Computed values

r2SCAN+rVV10 run on FeIr2Rh (I4/mmm), (100) surface, 7.6 Å film finished: surface energy per unit area = 3.28 J m⁻²
HSE run on Hf3Ti2In3 (P63/mcm), (11-20) surface, 8.2 Å film (remark: doubtful: it includes the strain energy of another functional's geometry) finished: surface energy per unit area = 1.87 J m⁻²
HSE run on GaGe2Sb (110) surface (I-42d), 4.2 Å film (remark: doubtful: it includes the strain energy of another functional's geometry) finished: surface energy per unit area = 0.72 J m⁻²
r²SCAN run on AgAlS2 (silver aluminum sulfide) (Pna21), (010) facet, 15.7 Å film finished: surface energy per unit area = 0.53 J m⁻²
GGA-PBEsol run on Sr2AgZn (P4/mmm), (110) surface, 10.9 Å film finished: surface energy per unit area = 0.58 J m⁻²
vdW-DF3-opt2 run on V3W2Mo3 (100) surface (Immm), 4.6 Å film (remark: doubtful: it includes the strain energy of another functional's geometry) finished: surface energy per unit area = 3.64 J m⁻²
r2SCAN+SOC run on RuB2 (Pmmn), (100) surface, 18.5 Å film (remark: doubtful: it includes the strain energy of another functional's geometry) finished: surface energy per unit area = 2.70 J m⁻²
SG4 run on Pd8Zn2As (001) surface (Immm), 19.7 Å film (remark: doubtful: it includes the strain energy of another functional's geometry) finished: surface energy per unit area = 1.57 J m⁻²